We ran HSE06 on a Si vacancy near the interface of SiO2 on the (0001) and (000-1) faces of 4H-SiC (0.7 Å into the 4H-SiC from interface 1, the Si face, (0001), of 4H-SiC against SiO2, at a site bonded to 3 C + 1 O) (remark: one site in one model; not converged with the cell's size; this method missed its lab check) and found that its ε_vert(-2 → -3) − E_VBM of 4H-SiC is 3.26 eV, its ionic relaxation energy in charge state -3 after a vertical transition from charge state -2 is 0.43 eV, its ε_vert(-3 → -2) − E_VBM of 4H-SiC is 2.42 eV, its ionic relaxation energy in charge state -2 after a vertical transition from charge state -3 is 0.41 eV and its total mass-weighted displacement, -2/-3 is 1.0 amu^½ Å.